Computed values

Calculations on GaN with 16.7% cation-site Y doping in the layered-hexagonal (h-BN-type) phase, layers held planar (pinned to the wurtzite polymorph's (0001) surface mesh, biaxial in-plane strain of +1%, cation disorder from a single Ga40Y8N48 SQS) with r²SCAN (remark: the same calculation in HSE06 missed its lab check) yield a calculated energy band gap (counting any defect levels) of 1.91 eV.
Calculations on antipolar orthorhombic HfO2 (Pbca) with 12.5 cat.% Al, 6.25 cat.% Ce and charge-compensating oxygen vacancies (3.12% of O sites) (no applied stress, one SQS realization with cell contents Hf26Al4Ce2O62) with HSE06 on r²SCAN+rVV10 geometries (remark: not checked against measurements) yield a calculated energy band gap (counting any defect levels) of 3.39 eV.
With HSE06 on r²SCAN+rVV10 geometries, we obtain for layered hexagonal (held flat) AlN with Mg on 4.17% of the cation sites and Zr on 4.17% of the cation sites (stress-free, one quasi-random Al44Mg2Zr2N48 cell) (remark: this method missed its lab check) a calculated energy band gap (counting any defect levels) of 3.95 eV.
With HSE06 on r²SCAN+rVV10 geometries, we obtain for α-PbO2-type TiO2 with 1 Zn for Ti and 2 Ta for Ti in 8 formula units (lowest arrangement found, stress-free, space group C2) (remark: not checked against measurements; the α-PbO2-type cell's phonons weren't tested) a calculated energy band gap of 4.35 eV.
With HSE06 on r²SCAN+rVV10 geometries, we obtain for sphalerite-type AlN with Sc occupying 16.7% of the cation sublattice (no applied stress, one SQS realization with cell contents Al40Sc8N48) (remark: this method missed its lab check) a calculated energy band gap (counting any defect levels) of 4.35 eV.
With HSE06 on r²SCAN+rVV10 geometries, we obtain for polar orthorhombic (Pca21) Hf0.5Zr0.5O2 with V on 6.25% of the cation sites and N on 3.12% of the anion sites (stress-free, one quasi-random Hf15Zr15V2O62N2 cell, uniform polarization reversal with oxygen crossing the cation planes, through Pbcm) a calculated energy band gap (at the transition state) of 3.78 eV.
Calculations on gadolinium-doped Hf0.5Zr0.5O2 in the polar Pca2_1 phase, Gd on 6.25% of cation sites with compensating V_O on 1.56% of O sites ((111) film, biaxial strain ε = -2%, one quasi-random cation arrangement in a Hf15Zr15Gd2O63 cell) with GGA-PBEsol (remark: not checked against measurements; 4f levels left out) yield a calculated energy band gap (counting any defect levels) of 3.34 eV.
With HSE06 on r²SCAN+rVV10 geometries, we obtain for polar orthorhombic (Pca21) HfO2 with Ba on 3.12% of the cation sites and compensating vacancies on 1.56% of the O sites ((111) film at -3% biaxial strain, one quasi-random Hf31BaO63 cell, lowest unconstrained path found for polarization reversal in 32 formula units) a calculated energy band gap (at the transition state) of 5.49 eV.
With HSE06 on r²SCAN+rVV10 geometries, we obtain for rocksalt-structured AlN with substitutional Sc at a cation fraction of 41.7% (no applied stress, one SQS realization with cell contents Al28Sc20N48) (remark: this method missed its lab check) a calculated energy band gap (counting any defect levels) of 2.21 eV.
With optB86b-vdW, we obtain for a WS2 monolayer on a polar single-layer CuGaP2Se6 substrate (WS2 (2×2) on the copper side of the polar monolayer (1×1), the latter strained to match and polarized toward the interface) (remark: not checked against measurements) a calculated energy band gap of 0.97 eV.
With DD-PBE0 on r²SCAN+rVV10 geometries, we obtain for rutile-structured TiO2 with Ti-site Hf substitution (1 in 8 f.u.) (pseudomorphic (110) layer on RuO2, Cm symmetry) (remark: not checked against measurements; for one orientation of the dopants; its symmetry isn't settled) a calculated energy band gap of 3.21 eV.
Calculations on a superlattice of alternating rutile TiO2 and SnO2 layers in the (001) orientation (2 cation layers alternating with 1, no applied stress, P21/c space group) with HSE06 on r²SCAN+rVV10 geometries (remark: not checked against measurements; the rutile cell can't hold a distortion that may lower it) yield a calculated energy band gap of 3.33 eV.
Calculations on monoclinic HfO2 of space group P21/c doped with Nb at a 6.25% cation-site fraction and N at a 3.12% anion-site fraction (no applied stress, one SQS realization with cell contents Hf30Nb2O62N2) with HSE (remark: not checked against measurements) yield a calculated energy band gap (counting any defect levels) of 4.61 eV.
Calculations on rutile TiO2 ((101) film at -2% biaxial strain, space group P21/c) with HSE06 on r²SCAN+rVV10 geometries (remark: not checked against measurements) yield a calculated energy band gap of 3.42 eV.
Calculations on Te-doped tetragonal ZrO2 (P42/nmc) with 3.12% of the cation sites substituted (no applied stress, one SQS realization with cell contents Zr31TeO64) with HSE06 on r²SCAN+rVV10 geometries (remark: not checked against measurements) yield a calculated energy band gap (counting any defect levels) of 4.48 eV.
With DD-PBE0 on r²SCAN+rVV10 geometries, we obtain for Al/Ta co-substituted rutile TiO2 (1 Al and 1 Ta per 8 f.u., each replacing one Ti) (lowest-energy configuration found, (101) film coherently strained to IrO2, space group P1) (remark: not checked against measurements; for one orientation of the dopants) a calculated energy band gap of 3.37 eV.
With HSE06 on r²SCAN+rVV10 geometries, we obtain for anatase TiO2 co-doped with 1 Y on Ti and 1 Cl on O sites per 16 formula units (Pm-symmetry configuration, lowest in energy of those found, stress σ = 0) (remark: not checked against measurements) a calculated energy band gap of 3.75 eV.
With DFT-LDA, we obtain for polar orthorhombic (Pca21) Hf0.5Zr0.5O2 (lattice-matched to the polar phase's (111) plane under 0% biaxial strain, own minimum-energy orientation, cation disorder from a single Hf16Zr16O64 SQS) (remark: not checked against measurements) a calculated energy band gap of 4.06 eV.
Calculations on Ga-substituted m-phase ZrO2 (P21/c) with a Ga cation fraction of 6.25% and a compensating O-vacancy fraction of 1.56% (lattice-matched to the polar phase's (111) plane under +1% biaxial strain, own minimum-energy orientation, cation disorder from a single Zr30Ga2O63 SQS) with HSE06 on r²SCAN+rVV10 geometries (remark: not checked against measurements) yield a calculated energy band gap (counting any defect levels) of 5.14 eV.
Calculations on Si-substituted Pca2₁ Hf0.5Zr0.5O2, 6.25% of cation sites (ε = -1% (biaxial), (111) film, Hf15Zr15Si2O64 SQS supercell, uniform P reversal, oxygen moving across the cation planes via a Pbcm structure) with HSE06 on r²SCAN+rVV10 geometries yield a calculated energy band gap (at the transition state) of 5.49 eV.
Calculations on a (001)-oriented rock-salt MgO/CaO superlattice (2 cation layers alternating with 2, no applied stress, P4/nmm space group) with GGA-PBEsol (remark: not checked against measurements) yield a calculated energy band gap of 3.95 eV.
Experimentally, BaSnO3 (Pm-3m) has a band gap of 3.0 eV. Calculations on cubic barium metastannate (Pm-3m, no. 221) with DD-PBE0 on r²SCAN+rVV10 geometries yield a calculated energy band gap of 2.90 eV.
With HSE06 on r²SCAN+rVV10 geometries, we obtain for Ce-substituted Pca2₁ Hf0.5Zr0.5O2, 6.25% of cation sites (lattice-matched to the polar phase's (111) plane under +3% biaxial strain, own minimum-energy orientation, cation disorder from a single Hf15Zr15Ce2O64 SQS) (remark: not checked against measurements) a calculated energy band gap (counting any defect levels) of 3.88 eV.
With GGA-PBEsol, we obtain for a (110) SrTiO3/BaTiO3 perovskite SL (2 cation layers alternating with 2, unstressed Pc phase) (remark: not checked against measurements) a calculated energy band gap of 2.11 eV.
Calculations on polar orthorhombic (Pca21) Hf0.5Zr0.5O2 with Al on 6.25% of the cation sites and compensating vacancies on 1.56% of the O sites ((001) film at -2% biaxial strain, one quasi-random Hf15Zr15Al2O63 cell) with HSE06 on r²SCAN+rVV10 geometries (remark: not checked against measurements) yield a calculated energy band gap (counting any defect levels) of 5.27 eV.
Calculations on P21/c monoclinic HfO2 with 3.12% Al and 3.12% Sc cation-site substitution and 1.56% compensating O-site vacancies (no applied stress, one SQS realization with cell contents Hf30AlScO63) with GGA-PBEsol (remark: not checked against measurements) yield a calculated energy band gap (counting any defect levels) of 3.83 eV.
Calculations on aluminum-doped Hf0.5Zr0.5O2 in the polar Pca2_1 phase, Al on 6.25% of cation sites with compensating V_O on 1.56% of O sites (stress-free, one Hf15Zr15Al2O63 SQS, homogeneous ferroelectric reversal, oxygen shifting across the cation planes via the Pbcm phase) with HSE06 on r²SCAN+rVV10 geometries yield a calculated energy band gap (at the transition state) of 4.91 eV.
With HSE06 on r²SCAN+rVV10 geometries, we obtain for monoclinic (P21/c) Hf0.5Zr0.5O2 with Ti on 12.5% of the cation sites (clamped to the polar phase's (111) plane at 0% biaxial strain, in its own lowest orientation, one quasi-random Hf14Zr14Ti4O64 cell) (remark: not checked against measurements; the monoclinic phase is strongly distorted) a calculated energy band gap (counting any defect levels) of 4.83 eV.
With LDA on r²SCAN+rVV10 geometries, we obtain for bulk Hf0.5Zr0.5O2 in the Pca2_1 phase (ordered alloy, stress-free) (remark: not checked against measurements) a calculated energy band gap of 3.97 eV.
With r²SCAN, we obtain for P42/nmc Si:HfO2 (12.5% Si on the cation sublattice, dopants filling adjacent (100) cation planes in sequence, indexed in the polar-phase cell) (fully relaxed Hf28Si4O64 supercell) (remark: not checked against measurements; the tetragonal cell is distorted, and is tetragonal only on average) a calculated energy band gap (counting any defect levels) of 4.87 eV.
Calculations on wurtzite AlN with Zn on 8.33% of the cation sites and Si on 8.33% of the cation sites ((0001) film at -2% biaxial strain, one quasi-random Al40Zn4Si4N48 cell) with HSE06 on r²SCAN+rVV10 geometries (remark: this method missed its lab check) yield a calculated energy band gap (counting any defect levels) of 4.86 eV.
Calculations on zinc-doped Hf0.5Zr0.5O2, antipolar orthorhombic phase (Pbca), 9.38% of cation sites doped, 4.69% of oxygen sites vacant as compensation (no applied stress, one SQS realization with cell contents Zr15Hf14Zn3O61) with DFT-LDA (remark: not checked against measurements) yield a calculated energy band gap (counting any defect levels) of 3.44 eV.